r²SCAN+U gives U2(C2O4)F6·2H2O (space group C2/c) (temperature: 300 K) a median lifetime of heat-carrying phonons along the direction of highest thermal conductivity of 10 ps. r²SCAN with HSE06 band edges predicts that Co on Hf's site in Hf3ZrO8 (space group I-42m) (site 4d at 0 0.5 0.25, in the growth that favours it most) (remark: further charges may be stable) has a formation energy at the VBM for charge state +3 of -2.03 eV, a formation energy at the VBM for charge state +2 of -0.76 eV, a formation energy at the VBM for charge state +1 of 0.82 eV, a formation energy at the VBM for charge state 0 of 2.22 eV, a formation energy at the VBM for charge state -1 of 3.82 eV and a formation energy at the VBM for charge state -2 of 6.29 eV. r²SCAN with HSE06 band edges gives substitutional F on the O site in Ba3Nb2O2(PO4)4 (space group P-1) (2i, frac. coords. 0.23 0.57 0.6, growth conditions minimizing the defect's E_form) (remark: further charges may be stable) a formation energy at the VBM for charge state 0 of 0.59 eV. r²SCAN with HSE06 band edges predicts that substitutional Ti on the Al site in Ca4Al2Si2O11 (space group C2) (growth conditions most conducive to defect formation) has an energy of defect formation with the Fermi level at the gap centre of -0.22 eV. r²SCAN with spin–orbit coupling predicts that p-type conduction in Ge4As2Te7 (space group R-3m) (remark: The undoped crystal's own electrons and holes change the coefficient by 10 μV/K or more up to 10¹⁸ per cm³ at 300 K, up to 10¹⁹ at 600 K and up to 10²⁰ at 900 K, and the second set's often at heavier doping and lower temperature too. Those values hang on the gap, and on giving electrons and holes the same relaxation time. r2SCAN can close a real gap) has a S at carrier concentration 1e+18 cm⁻³ and T = 600 K of 90 μV/K, a S at carrier concentration 1e+19 cm⁻³ and T = 600 K of 136 μV/K and a S at carrier concentration 1e+20 cm⁻³ and T = 600 K of 180 μV/K. r²SCAN predicts that MgBeSe2 (space group Cm) (remark: signs depend on the cell's orientation) has a linear electro-optic coefficient r11 of 0.27 pm/V and a linear electro-optic coefficient r13 of -0.11 pm/V. r²SCAN+rVV10 gives the trigonal Te (10-10)/tetragonal Pb2ZrTiO6 (110) [perovskite (100)] interface an interface dipole barrier of 0.08 eV. r²SCAN+rVV10 predicts that Zn2OsCl8 (space group P-1) has a magnetic moment of 0.00 μ_B/atom.